With PBE+D3(BJ), we obtain for LaTeCl (space group P63mc) an orientationally averaged effective hole mass (harmonic average) of 1.552 mₑ, an isotropic shear modulus μ (Hill approximation) of 17.02 GPa, an E_VRH of 45.15 GPa, an elastic constant C11 of 61.51 GPa and an elastic constant C12 of 31.97 GPa.
Calculations on BaSrZrPbO6 (space group Pmmm) with rVV10+U (remark: doubtful) yield an orientationally averaged effective hole mass (harmonic average) of 1.223 mₑ.
Calculations on Ti2ZrWSi4 (space group Pm) with PBEsol yield a mean density of states in a window of roughly ±0.2 eV centred on E_F of 0.542 states/eV per atom.
Calculations on barium strontium oxide (Ba2SrO3) (space group P-3m1) (at 2 gigapascals) with PBE yield a volume of 20.0 A^3/atom.
With rev-vdW-DF2, we obtain for Cr2PtSe2Te4 (space group P3m1) (+3% isotropic strain within the (0001) plane) a net spin moment of 0.59 μB/atom.
Calculations on Hf2MoS3Te3 (space group Cm) with vdW-DF yield a volume of 26.8 A^3/atom.
With CHGNet 0.3.0 (machine-learned potential), we obtain for ferrous selenide (space group P63/mmc) (uniaxially strained by +1.5% along [1-100], zero transverse strain) an E(ε) − E(0) of 2.699 meV atom⁻¹ and an applied uniaxial stress (σ > 0 for tension) of 3.356 GPa.
With PBE, we obtain for ordered Mg0.5Zn0.5O (space group P3m1) (P3m1 ordered phase, 38% dissimilar pairs) a volume of 12.3 A^3/atom.
With PBE, we obtain for niobium titanium oxide (NbTi3O8) (space group C2/m) (-0.75% isotropic strain within the (001) plane) a calculated E_g of 0.00 eV.
With PBE+D3(BJ), we obtain for CaH2O2 (space group P-3m1) (+1.5% biaxial strain in the (0001) plane) (remark: doubtful) a minimum distance from O to its nearest neighbors of 0.974 Å and a longest center-to-vertex distance in the O coordination polyhedron of 0.974 Å.
Calculations on intermetallic NiAl2 (space group Immm) ([010]–[001] shear strain: +1.2%) with PBE yield a mean nearest-neighbour (NN) spacing of 2.547 Å, a minimum distance from Ni to its nearest neighbors of 2.572 Å and a longest center-to-vertex distance in the Ni coordination polyhedron of 2.730 Å.
With r2SCAN, we obtain for ordered AlP0.5As0.5 (space group Cm) (at 6 gigapascals) a calculated E_g of 1.67 eV.
Calculations on CdI2-type magnesium iodide (-1.6% isotropic strain within the (0001) plane) with r²SCAN+rVV10 yield an E(ε) − E(0) of 3.634 meV atom⁻¹ and an average in-plane stress (tensile positive) of -1.072 GPa.
With PBE, we obtain for strontium chromium molybdenum oxide (Sr2CrMoO8) (space group I-4m2) (remark: doubtful) a formation energy per atom of -2.51 eV/atom.
Calculations on matlockite-type yttrium oxychloride with PET-OMat-S (machine-learned potential) yield an elastic constant C44 of 22.19 GPa, a VRH Poisson's ratio of 0.316, a polycrystalline longitudinal sound velocity of 4.963 km s⁻¹, a v_t (polycrystal) of 2.573 km s⁻¹ and a Debye characteristic temperature from elastic data of 332.6 K.
Calculations on HgAs2O6 (space group P-31m) (+0.75% isotropic strain within the (0001) plane) with PBEsol yield a lowest zone-center optical phonon frequency (negative if imaginary) of 98.05 1/cm, an average high-frequency dielectric constant of 5.115 and a n_avg (long-wavelength limit, mean over directions) of 2.262.
Calculations on TiSiC2 (space group P3m1) with HSE06 yield a calculated direct band gap of 2.233 eV.
Calculations on alpha-cristobalite-like carbon dioxide with PBEsol yield an isotropic shear modulus μ (Hill approximation) of 137.8 GPa, an E_VRH of 306.6 GPa, an elastic constant C11 of 344.4 GPa, an elastic constant C12 of 24.39 GPa and an elastic constant C13 of 61.98 GPa. In experiments on CO2 (solid, Pa-3), the Young's modulus is 13.12 GPa (80 K).
Calculations on defect chalcopyrite CdAl2Te4 (space group I-4) (+3% biaxial strain in the (001) plane, other dimensions held) with HSE06 yield a calculated E_g of 2.50 eV.
With PBE, we obtain for CsCdF2I (space group Pmmm) (+0.5% isotropic strain within the (001) plane) a volume of 27.9 A^3/atom.
With Stillinger-Weber (force field), we obtain for a nanosheet of WSeTe (remark: without LO-TO splitting) a top zone-centre optical mode of 343 1/cm.
With LAK, we obtain for ZrTi3O8 (space group Immm) an orientationally averaged effective hole mass (harmonic average) of 2.169 mₑ.
With AM05, we obtain for yttrium tantalate (space group P-4m2) an average high-frequency dielectric constant of 5.908, a n_avg (long-wavelength limit, mean over directions) of 2.431 and an extraordinary minus ordinary refractive index of -0.264.
With AM05, we obtain for chalcopyrite silver indium telluride (remark: doubtful: it includes the strain energy of another functional's geometry) a relative total energy (R3m phase taken as zero) of -52.20 meV atom⁻¹.